First-principles data

1. L12 Fe₃Ga: MN15-L net spin moment 2.0 μB per atom
2. rhombohedral BiGaCl₆ (R3̄, no. 148): r2SCAN bulk modulus 30 GPa
3. monoclinic AgGe₂Te₃ (C2/m, no. 12), ordered C2/m structure: HSE06 calculated energy gap 0.0 eV
4. orthorhombic ordered Mg₃Si₀.₅Ge₁.₅ (Immm, no. 71): rSCAN density of electronic states g(E) within roughly 0.4 eV on either side of the Fermi level 0.277 states/eV per atom